Computed values

Calculations on a film, in (010) orientation, of MgPd₃P (roughly 8 angstroms thick, using the ordered phase's crystallographic axes, outermost magnesium atoms replaced by mercury) with DFT-r2SCAN yield a near-Fermi-level density of states (DOS, window half-width ≈ 0.2 eV) of 0.567 states/eV per atom.

Calculations on tetragonal CeSi₂ (cerium disilicide) in I4₁/amd, #141 with DFT-PBEsol yield a near-Fermi-level density of states (DOS, window half-width ≈ 0.2 eV) of 1.588 states/eV per atom.

Calculations on the (100) facet of tetragonal FeCoHfSi₂ in I4̄m2, #119 (film thickness 7.5 Å) with HISS yield a near-Fermi-level density of states (DOS, window half-width ≈ 0.2 eV) of 0.351 states/eV per atom.

With DFT-HSE06, we obtain for the (110) surface of V2Pt3 in I4/mmm (7.6 Å film) a near-Fermi-level density of states (DOS, window half-width ≈ 0.2 eV) of 0.735 states/eV per atom.

Calculations on the (100) facet of tetragonal Ti₆RuFe in I4/mmm, #139 (film thickness 10.6 Å) with DFT-PBEsol yield a near-Fermi-level density of states (DOS, window half-width ≈ 0.2 eV) of 1.149 states/eV per atom.

Calculations on a free-standing 2D crystal of monoclinic PtSnNb₂S₈ in Pm, #6 (1L) with HSEsol yield a near-Fermi-level density of states (DOS, window half-width ≈ 0.2 eV) of 0.256 states/eV per atom.

With DFT-PBEsol, we obtain for a (101) film of Co2PtNi2Al5 (about 8 Å thick (on the ordered crystal's own axes)) a near-Fermi-level density of states (DOS, window half-width ≈ 0.2 eV) of 0.622 states/eV per atom, a spin polarization near the Fermi level of -16.19 % and a maximum local spin moment of 1.061 Bohr magnetons.

Calculations on the (112̄0) facet of rhombohedral NiAgCu₄Al₂ in R3m, #160 (film thickness 4.1 Å) with DFT-HSE06 (remark: doubtful) yield a near-Fermi-level density of states (DOS, window half-width ≈ 0.2 eV) of 0.252 states/eV per atom.

With DFT-PBEsol, we obtain for the (100) facet of tetragonal BaAuAl₂Ge in I4mm, #107 (film thickness 8.9 Å) (remark: doubtful) a near-Fermi-level density of states (DOS, window half-width ≈ 0.2 eV) of 0.550 states/eV per atom.

Calculations on the (110) surface of Sc5As4Se in I4/m (18.1 Å film) with DFT-HSE06 yield a near-Fermi-level density of states (DOS, window half-width ≈ 0.2 eV) of 0.199 states/eV per atom.

With DFT-PBEsol, we obtain for the (112̄0) facet of trigonal SrLaZn₂Si₂ in P3̄m1, #164 (film thickness 8.4 Å) a near-Fermi-level density of states (DOS, window half-width ≈ 0.2 eV) of 0.552 states/eV per atom.

Calculations on the (010) surface of Y4AlSe2 in Cmcm (13.2 Å film) with DFT-r2SCAN yield a near-Fermi-level density of states (DOS, window half-width ≈ 0.2 eV) of 0.853 states/eV per atom.

Calculations on tetragonal Ti₃Rh₂Pd in P4/mmm, #123 with DFT-PBEsol yield a near-Fermi-level density of states (DOS, window half-width ≈ 0.2 eV) of 1.328 states/eV per atom, an isotropic shear modulus μ (Hill approximation) of 47.07 GPa, a Hill-averaged Young's modulus of 130.7 GPa, a C11 of 247.8 GPa, a C12 of 143.7 GPa and a C13 of 180.6 GPa.

Calculations on the (100) facet of tetragonal Mg₂ZrRh in I4/mmm, #139 (film thickness 10.7 Å) with HISS yield a near-Fermi-level density of states (DOS, window half-width ≈ 0.2 eV) of 0.553 states/eV per atom.

Calculations on a film, in (112̄0) orientation, of SrAl₂H₂ (with a thickness of about 14 Å) with DFT-PBEsol yield a near-Fermi-level density of states (DOS, window half-width ≈ 0.2 eV) of 0.292 states/eV per atom.

With DFT-PBEsol, we obtain for the (110) surface of Ir4Rh in I4/m (8.5 Å film) a near-Fermi-level density of states (DOS, window half-width ≈ 0.2 eV) of 1.379 states/eV per atom.

With DFT-r2SCAN, we obtain for the (11-20) surface of ScZnIn in P63mc (4.5 Å film) a near-Fermi-level density of states (DOS, window half-width ≈ 0.2 eV) of 0.647 states/eV per atom.

Calculations on the (10-10) surface of La3Rh2In3 in P-62m (19.8 Å film) with DFT-r2SCAN yield a near-Fermi-level density of states (DOS, window half-width ≈ 0.2 eV) of 0.635 states/eV per atom.

With DFT-PBEsol, we obtain for the (110) facet of orthorhombic BaCuMnSe₃ in Cmcm, #63 (film thickness 7.6 Å) a near-Fermi-level density of states (DOS, window half-width ≈ 0.2 eV) of 0.299 states/eV per atom, a spin polarization near the Fermi level of 99.42 % and a maximum local spin moment of 3.738 Bohr magnetons.

With v2-sregTM, we obtain for tetragonal Ti₄NbRu₅ in P4/mmm, #123 a near-Fermi-level density of states (DOS, window half-width ≈ 0.2 eV) of 0.387 states/eV per atom.

With optB88-vdW, we obtain for a film, in (100) orientation, of YAuCuSi₂ (with a thickness of about 10 Å) a near-Fermi-level density of states (DOS, window half-width ≈ 0.2 eV) of 0.407 states/eV per atom.

Calculations on the (110) surface of LuNiAl2 in Cmcm (11.1 Å film) with DFT-PBEsol yield a near-Fermi-level density of states (DOS, window half-width ≈ 0.2 eV) of 0.645 states/eV per atom.

With HSE06+D3(BJ), we obtain for a free-standing 2D crystal of monoclinic NbAsSe₅ in P2₁/m, #11 (N = 2 layers) (remark: doubtful) a near-Fermi-level density of states (DOS, window half-width ≈ 0.2 eV) of 0.275 states/eV per atom.

Calculations on tetragonal BaMnFeP₂ in I4̄m2, #119 with DFT-PBEsol yield a near-Fermi-level density of states (DOS, window half-width ≈ 0.2 eV) of 0.870 states/eV per atom, a spin polarization near the Fermi level of -42.18 %, an isotropic shear modulus μ (Hill approximation) of 47.66 GPa, a Hill-averaged Young's modulus of 122.0 GPa, a C11 of 171.6 GPa and a C12 of 54.02 GPa.

With DFT-r2SCAN, we obtain for the (010) facet of orthorhombic Mo₃Ag in Cmmm, #65 (film thickness 6.5 Å) a near-Fermi-level density of states (DOS, window half-width ≈ 0.2 eV) of 0.857 states/eV per atom.

Calculations on tetragonal TiWN in I4₁md, #109 with rev-vdW-DF2 yield a near-Fermi-level density of states (DOS, window half-width ≈ 0.2 eV) of 0.537 states/eV per atom.

With DFT-PBEsol, we obtain for the (100) facet of tetragonal LaAg₃Al in I4mm, #107 (film thickness 6.4 Å) (remark: doubtful) a near-Fermi-level density of states (DOS, window half-width ≈ 0.2 eV) of 0.769 states/eV per atom.

Calculations on tetragonal Ti₄MoIr₅ in P4/mmm, #123 with r²SCAN+SOC yield a near-Fermi-level density of states (DOS, window half-width ≈ 0.2 eV) of 0.826 states/eV per atom.

With DFT-r2SCAN, we obtain for a (110) film of Ir2Co (about 9 Å thick ({100} on the underlying cubic axes), with Ni for the outermost Co) a near-Fermi-level density of states (DOS, window half-width ≈ 0.2 eV) of 1.135 states/eV per atom, a spin polarization near the Fermi level of 1.62 % and a maximum local spin moment of 1.823 Bohr magnetons.

With DFT-HSE06, we obtain for the (100) surface of YZrGe in P4/nmm (8.3 Å film) a near-Fermi-level density of states (DOS, window half-width ≈ 0.2 eV) of 0.757 states/eV per atom.

Calculations on orthorhombic Ti₃TaW₄ in Cmm2, #35 with DFT-PBEsol yield a near-Fermi-level density of states (DOS, window half-width ≈ 0.2 eV) of 1.173 states/eV per atom, an isotropic shear modulus μ (Hill approximation) of 72.37 GPa, a Hill-averaged Young's modulus of 195.3 GPa, a Poisson's ratio (Voigt–Reuss–Hill average) of 0.350, a polycrystalline longitudinal elastic wave velocity vl of 4.763 km s⁻¹ and a polycrystalline transverse sound velocity of 2.290 km s⁻¹.

Calculations on a film, in (100) orientation, of CoSe₂ (cobalt diselenide) (~9 Å thick, outermost Se replaced by Te) with DFT-PBEsol yield a near-Fermi-level density of states (DOS, window half-width ≈ 0.2 eV) of 0.585 states/eV per atom.